DFT results

BiSrCs in P4/nmm, tetragonal
functional: r2SCAN+rVV10 shifted to the HSE06 gap
refractive index n (λ → ∞): 2.57
high-frequency dielectric constant: 6.62
n(589 nm): 3.40
birefringence in the long-wavelength limit: 0.008
Δn at 589 nm: 0.409
direct absorption edge (α = 1 μm⁻¹): 1.78 eV

Li4GeO4 in Cmcm, orthorhombic
functional: HSE06
computed smallest valence-to-conduction band separation at the same k-point: 6.19 eV
computed band gap with SOC: 6.19 eV